{"formula": "tetragonal Ti2MoCu", "sg": "P4/nmm", "xc": "r2SCAN meta-GGA", "compression modulus [GPa]": 149}
{"formula": "rhombohedral YGaTe2", "sg": "R-3m", "xc": "r2SCAN+rVV10", "compression modulus [GPa]": 36}